Calculated properties

InGaZnO₄ (amorphous, low density, 5.24 g/cm³), In atom (neighbours O at 2.09, 2.11, 2.19, 2.23 and 2.36 Å; nearest metal Ga at 2.90 Å; 2.26 Å from the defect) at an O vacancy (charge +2; the missing O was bonded to 1 In, 1 Ga and 2 Zn; nearest metals In at 2.3 Å, Zn at 2.4 Å, Zn at 2.5 Å, Ga at 2.8 Å and Zn at 3.4 Å) by LAK on r2SCAN geometries (remark: such values missed their lab check, which had only other elements; a learned potential made the glass) -> C_Q (e²qQ/h) of ¹¹⁵In 280 MHz, quadrupolar asymmetry parameter ηQ 0.44